Simulation summary

Formula  Space group  System  Theory  Remark  Result  expt.
tetragonal CdPbS2  P4/mmm  -  optB88-vdW  -  ΔEf -0.66 eV atom⁻¹  -
tetragonal AlAs5Ga2In2  I-4m2  -  SCAN0  -  calculated lowest direct band-gap energy E_dir 1.806 eV  -
orthorhombic ordered Cd0.4Zn0.6O  Imm2  -  DFT-PBEsol  -  lowest zone-center optical phonon frequency (negative if imaginary) 49.12 cm-1; directionally averaged lattice thermal conductivity κL at room temperature 11.32 W/m-K; direction-averaged lattice contribution to the thermal conductivity at room temperature with every element isotopically pure 11.83 W/m-K  -
Cd3Zn2Se3STe  Cm  -  Stillinger-Weber (force field)  -  cell volume per atom 26.1 Å3/atom  -
CrB-type BTa  -  under biaxial strain of +0.8% in the (001) plane  hybrid DFT (HSE06)  without LO-TO splitting  maximum zone-center phonon frequency (no LO-TO splitting) 620 cm-1  -
rhombohedral AlCuO6Sn2  R3  external pressure of 8 GPa  hybrid DFT (HSE06)  doubtful  calculated energy gap 1.23 eV  -
tetragonal BaLaNiO4  I4mm  -  DFT (r2SCAN)  -  lowest zone-center optical phonon frequency (negative if imaginary) 102.2 cm-1  -
trigonal AlAs3In2  P3m1  -  DFT (r2SCAN)  -  crystallographic density Dx 5.023 g/cm^3; average nearest-neighbor distance 2.544 Å; a-axis lattice constant 4.215 Å; unit-cell parameter c 10.34 Å; ⟨d⟩ from the As site to its 4 NNs 2.584 Å  -
rhombohedral V3WZr2  R-3m  constrained to the Zr2WMo3 lattice  DFT (r2SCAN)  -  N(E) within ~0.2 eV of EF 2.033 states/eV per atom; direction-averaged Drude plasma frequency 3.655 eV; unscreened plasma energy in the basal plane 3.411 eV; c-axis Drude plasma frequency 4.100 eV; ρ × λ (directional average) 8.199 10⁻¹⁶ Ω m²; basal-plane ρλ 9.129 10⁻¹⁶ Ω m²  -
C11b AlCr2  -  -  hybrid DFT (HSE06)  -  N(E) within ~0.2 eV of EF 0.456 states/eV per atom; avg. Fermi velocity vF 5.012 10⁵ m/s  -
orthorhombic Co3Ga3HfNi3Zr2  Imm2  -  hybrid DFT (HSE06)  doubtful: it includes the strain energy of another functional's geometry  mixing energy relative to HfCoNiGa and ZrCoNiGa in the F-43m structure -96.30 meV atom⁻¹  -
tetragonal CdNiSe4Sn  I-4  -  MACE-MPA-0 (machine-learned potential)  not the ground state  incompressibility 24 GPa  -
ZnAgVO4  I-4  -  DFT (r2SCAN)  -  ΔEf -1.81 eV atom⁻¹  -
rhombohedral AlCoO3  R-3  -  DFT-PBEsol  without LO-TO splitting  maximum zone-center phonon frequency (no LO-TO splitting) 719 cm-1  -
elpasolite Cs2CuF6K  -  under biaxial strain of -2.4% in the (111) plane  hybrid DFT (HSE06)  -  cell volume per atom 17.9 Å3/atom  -
monoclinic RhRu2  C2/c  -  PET-OMat-S (machine-learned potential)  -  ΔEf 0.01 eV atom⁻¹  -
tetragonal HgNi2Sc3  P4/mmm  -  PBEsol+DMFT  -  largest paramagnetic-state d-shell local moment at long times 0.065 μ_B; max. instantaneous d moment 1.007 μ_B; mass enhancement factor 1.117  -
4H-S2Sn  P63mc  +1.12% shear, axes [1-100] and [0001]  HSE06+D3(BJ)  -  calculated lowest direct band-gap energy E_dir 2.410 eV  unstrained S2Sn (CdI2 type, P-3m1): smallest direct gap 2.88 eV (single crystal, forbidden direct transitions, optical absorption)
tetragonal CdRuTi3Zn  I4/mmm  -  DFT-PBEsol  -  N(E) within ~0.4 eV of EF 0.797 states/eV per atom; Hill shear modulus 57.36 GPa; Young's modulus (Voigt–Reuss–Hill average) 151.5 GPa; highest phonon frequency at q = 0 for the cell used in the calculation 297.2 cm-1; mixing energy relative to Ti3RuZn2 and Ti3RuCd2 in the P4/mmm structure 31.66 meV atom⁻¹; Poisson's ratio νH in the Hill approximation 0.321  -
tetragonal Al5GaP6  P-4m2  external pressure of 1 GPa  DFT (r2SCAN)  -  directionally averaged lattice thermal conductivity κL at room temperature 53.13 W/m-K; phonon thermal conductivity κph in the plane normal to c at room temperature 61.59 W/m-K; lattice thermal conductivity κL along c at room temperature 36.21 W/m-K; direction-averaged lattice contribution to the thermal conductivity at room temperature with every element isotopically pure 53.82 W/m-K  -
MgScAg2  Fm-3m  -  HSEsol  -  cell volume per atom 18.6 Å3/atom  -
orthorhombic Mg5S3SeTe  Imm2  external pressure of 2 GPa  r2SCAN0  -  calculated energy gap 3.62 eV  -
CsI2  C2/m  +4.5% shear strain between [010] and [100]  DFT (r2SCAN)  without LO-TO splitting  maximum zone-center phonon frequency (no LO-TO splitting) 155 cm-1  -
triclinic GaGeKS3Se  P1  -  DFT-PBEsol  -  ΔEf -0.71 eV atom⁻¹  -